Cu3Zn2 (Immm, orthorhombic) | PET-OMat-S (machine-learned potential) (remark: without LO-TO splitting) | ω_max(Γ): 210 cm^-1
H4Li2Pd (I4/mmm, tetragonal), (1 0 1) face, t_film = 11.0 Å | LDA | conduction band minimum below the vacuum level: 4.12 eV
Al3As3Ga2InP3 (Cm, monoclinic) | PBEsol | mean interatomic distance between gallium and its 4 nearest neighbouring atoms: 2.398 Å | mean interatomic distance between indium and its 4 nearest neighbouring atoms: 2.561 Å
In2Ga3P5 (R3m), (11-20) surface, 5.9 Å film | PBEsol | conduction band minimum below the vacuum level: 4.90 eV
HLi4N (I41/a, tetragonal), (0 0 1) face, t_film = 9.8 Å | LDA | conduction band minimum below the vacuum level: 1.65 eV
Si2GeSn (P3m1), (11-20) surface, 6.1 Å film, hydrogen-capped | r²SCAN | calculated energy band gap: 2.09 eV
C4NbZr3 (R-3m, rhombohedral), (11-20) face, t_film = 4.9 Å | PBE | N(E) within ~0.2 eV of EF: 0.418 states/eV per atom
Ba2O3Zn (C2/c, monoclinic), (0 0 1) face, t_film = 12.4 Å | PBEsol | calculated energy band gap: 2.42 eV
AlAs2In3P2 (P1, triclinic) | PBE | atomic volume: 26.3 A^3/atom
CdHgS2 (R3m, rhombohedral) | PBE | calculated E_gap (HOMO-LUMO): 0.134 eV
spinel CdGa2O4 | PBE | atomic volume: 11.9 A^3/atom
AlIn4N6Sc (Cm, monoclinic) | PBE | polycrystalline longitudinal elastic wave velocity vl: 6.029 km s⁻¹ | polycrystalline shear wave velocity: 3.148 km s⁻¹ | ΘD (elastic): 427.3 K
O3-CoNaO2 (R-3m, rhombohedral), (11-20) face, t_film = 8.7 Å | r²SCAN | conduction band minimum below the vacuum level: 3.13 eV
wurtzite HgTe, (10-10) face, t_film = 12.0 Å | PBE | surface formation energy: 0.10 J m⁻²
CoHfNiSi2 (C2/m, monoclinic), aluminum replacing silicon (AlSi) (next to 3 Co, 1 Ni and 1 Si), 1 in every 12 substituted | SevenNet-0 (machine-learned potential) | substitution energy: 0.88 eV
CoNi2Pt2 (Imm2, orthorhombic), (0 1 0) face, t_film = 7.2 Å | r²SCAN | N(E) within ~0.2 eV of EF: 0.956 states/eV per atom | DOS spin polarization near EF: -67.54 % | max. atomic spin moment ms: 2.143 μB
CuPt-ordered AsGa2Sb (R3m, rhombohedral), (11-20) face, t_film = 4.2 Å | PBEsol | conduction band minimum below the vacuum level: 3.84 eV
Hf2O8SnZr (Pmmm, orthorhombic), neutral oxygen monovacancy (VO) (next to 3 Hf), 24-atom cell, μi = μi(pure element) | MACE-MPA-0+D3(BJ) (machine-learned potential) | defect formation enthalpy ΔHf: 6.06 eV
HfSiC2 (P3m1) | r²SCAN | lattice parameter a: 3.319 Å | c-axis lattice parameter: 10.98 Å
Ge7Si5 (Cm, monoclinic) | r²SCAN | lattice parameter a: 14.62 Å | b: 3.921 Å | c-axis lattice parameter: 9.380 Å
YSc2N3 (Immm), (010) surface, 7.0 Å film | HSE06 | calculated energy band gap: 1.26 eV
CoNiGeSi (Pmn21), (010) surface, 10.5 Å film | PBEsol | surface formation energy: 2.39 J m⁻²
LiBC5 (Amm2) | rSCAN | N(E) within ~0.4 eV of EF: 0.022 states/eV per atom
LaNaO6Sn2 (I-42m, tetragonal) | HSE03 | calculated energy band gap: 3.38 eV